Calculated properties

DFT-PBE run on Ga3 In1 N2 Sb2 in R3m finished: crystal density = 5.789 g/cm^3, mean nearest-neighbour distance = 2.279 Å, length of lattice vector a = 3.859 Å, c lattice constant = 39.73 Å, ⟨d_NN⟩ (N site, 4-fold coordination) = 2.235 Å
DFT (LDA) run on Nb1 S4 V1 in Cmmm, pressure: 8 GPa finished: mean atomic volume = 16.9 Å^3/atom
DFT-PBEsol run on Ag1 Mo1 O3 in Pm-3m finished: crystal density = 7.181 g/cm^3, mean nearest-neighbour distance = 2.099 Å, length of lattice vector a = 3.876 Å, ⟨d_NN⟩ (Mo site, 6-fold coordination) = 1.938 Å
LDA (VWN) run on Hg1 S6 Zn5 in P3m1 finished: reciprocal of the direction-averaged inverse hole effective mass = 0.464 m₀